Calculated properties

When CoTiTaO6 (P42nm) is calculated with r²SCAN+U, the electrons per atom (filled shells, O 2p) is 4.9 and the band centre from the valence band top (filled shells, O 2p) is -3.03 eV.